| formula | space group | theory | average volume per atom [Å3/atom] |
|---|---|---|---|
| Co2SbAs | Pmmn | r2SCAN | 15 |
| Cu2AuF6 | C2/c | r²SCAN+U | 14 |
| La3AsO3 | R-3 | r2SCAN | 22 |
| CrRbAs2O7 | P-1, triclinic | r²SCAN+U | 14 |
| PuMgCl6 | C2/m, monoclinic | r²SCAN+rVV10 | 26 |
| C26H20N2O2S4 | P-1, triclinic | r²SCAN+rVV10 | 10 |
| HgGd2C2 | C2/c, monoclinic | r2SCAN | 19 |
| PuCu2YO2S2 | P4mm, tetragonal | r2SCAN | 15 |